Computed values

We ran RPBE on Ti at the Σ5 symmetric tilt grain boundary on the (310) plane with [001] tilt axis in fcc Rh (Γ = 1/0.91 atoms/nm²) (remark: the same calculation in r2SCAN missed its lab check) and found that its solute binding energy at the most stable site relative to a substitutional site in bulk Rh, negative if bound is -0.16 eV. We ran r²SCAN on S segregant at the Al-terminated Rh(111)/α-Al₂O₃(0001) coincidence interface (most stable interstitial site, 0.75 nm² per solute atom, 3:1 coincidence of surface unit cells, 30° in-plane rotation, strain in Al₂O₃ of -2.2% and -2.2%) (remark: not checked against measurements; an idealized interface, with no sites tried inside the Al2O3; the cell's two interfaces act on each other across the thin layer; the host has moments that may be an artifact) and found that its segregation energy relative to a substitutional site in bulk Rh (negative = favorable segregation) is 0.85 eV. When Cu at the Rh/TiN coincidence phase boundary with (111) planes facing each other and N-terminated TiN (1 solute per 1.00 nm², 16:13 surface unit cell match, twist angle 13.9°, TiN strain -0.4% and -0.4%) is calculated with r²SCAN (remark: not checked against measurements; an idealized interface, with no sites tried inside the TiN), the solute binding energy at the most stable site relative to a substitutional site in bulk Rh, negative if bound is -0.50 eV. When Cl at the coincidence interface of Rh(111) with β-Si3N4(0001) (substituting on the most compressed Rh site, one solute atom per 1.56 nm², matched at 25:3 surface cells, rotated by 30°, Si3N4 strained by 2% and 2%) is calculated with r²SCAN (remark: not checked against measurements; an idealized interface, with no sites tried inside the Si3N4), the segregation energy relative to a substitutional site in bulk Rh (negative = favorable segregation) is -0.96 eV. When P at the coincidence interface of Rh(111) with N-terminated WC-type TaN(0001) (one solute atom per 1.00 nm², matched at 16:13 surface cells, rotated by 13.9°, TaN strained by 1.5% and 1.5%) is calculated with PBEsol (remark: not checked against measurements; an idealized interface, with no sites tried inside the TaN), the solute binding energy at the most stable site relative to a substitutional site in bulk Rh, negative if bound is -0.61 eV. We ran RPBE on W at the Rh/SiO₂ coincidence phase boundary, (111) plane of Rh against the O-terminated (0001) plane of α-quartz SiO₂ (1 solute per 0.81 nm², 13:4 surface unit cell match, twist angle 13.9°, SiO₂ strain -1.5% and -1.5%) (remark: not checked against measurements; an idealized interface, with no sites tried inside the SiO2) and found that its solute binding energy at the most stable site relative to a substitutional site in bulk Rh, negative if bound is -1.04 eV.